{"compound": "TaN", "space_group": "P-6m2", "system": "Ga migration by the vacancy mechanism, on N's site, paired with a vacancy of N", "method": "RPBE on r²SCAN geometries", "remark": "the same calculation in r2SCAN missed its lab check; may not be converged with the cell's size", "Ea for diffusion at constant cv [eV]": 2.98}
{"compound": "F at an interstitial site in amorphous In-Ga-Zn oxide (In:Ga:Zn = 2:2:1 at. ratio)", "system": "-1 charge state, F as fluoride coordinated to three In atoms at 2.19, 2.23 and 2.46 Å", "method": "DFT (r2SCAN)", "remark": "a learned potential made the glass", "maximum harmonic wavenumber ν̃_max of the defect atoms, host held fixed [cm^-1]": 414, "Bader charge on that F atom [e]": -0.81}
{"compound": "single molybdenum adatom at the B-type step edge, with its triangular microfacet, on palladium (111)", "method": "RPBE", "remark": "the adatom is metastable, as it's lower once it enters or rearranges the surface; functionals disagree on its spin; the slab's magnetism may be an artefact", "E(step foot) − E(terrace) [eV]": -1.272}
{"compound": "reaction Cu(acac)* + H* → Cu* + Hacac* on Al/Cu-terminated η2-CuAl(001) (axes b < c < a)", "system": "Hacac: acetylacetone (enol), acac: acetylacetonate", "method": "RPBE//rev-vdW-DF2", "remark": "this method puts whole depositions too far uphill", "surface reaction energy ΔE, each adsorbate in its own cell [eV]": 0.16}
{"compound": "Cl-covered monoclinic HfO2(-111), 9.2 Cl atoms/nm²", "system": "reaction Hf(CH3COO)3* + Cl* → Hf vacancy + HfCl(CH3COO)3(g) at a top Hf atom (originally bonded to 4 O and 3 Cl), lateral cell area of 1.31 nm²", "method": "RPBE//r²SCAN+rVV10", "remark": "not checked against measurements; includes the strain of a crowded layer; may include a rearrangement of the surface", "energy cost of releasing the etch product from the surface into the gas phase [eV]": -0.13}
{"compound": "O vacancy with added Cl near the amorphous HfO2/amorphous SiO2 interface", "system": "1.2 Å from interface 1 on the amorphous HfO2 side", "method": "TASK", "remark": "one site in one model; a metastable level in HSE06; the glass itself may hold the carrier; includes a wider rearrangement of the stack; the same calculation in HSE06 missed its lab check", "thermodynamic charge-state transition energy (+1/0) measured from the valence band top of amorphous HfO2 [eV]": 4.72}
{"compound": "amorphous indium gallium oxide with an atomic In:Ga ratio of 1:1", "system": "O atom (bonded to 1 In and 2 Ga at 1.88 to 2.26 Å) (the lower in coupling of 2 such), defect-free quenched configuration #5", "method": "r²SCAN with semicore states", "remark": "such values missed their lab check; a learned potential made the glass", "¹⁷O quadrupolar coupling constant C_Q [MHz]": 3.10}
{"compound": "intermediate formed when HO2⁻ oxidizes the Si-Si bond of the silicon model cluster Si(SiH3)F2-SiH3 in water", "system": "2 further explicit waters, etchant at 1 mol/L, multistep oxidation; at this point: adduct", "method": "B3LYP-D4/C-PCM", "silicon–silicon separation along the bond to the leaving group [Å]": 2.359, "new Si–O bond length [Å]": 1.808, "angle subtended at the central atom by the added group and the leaving group [°]": 94}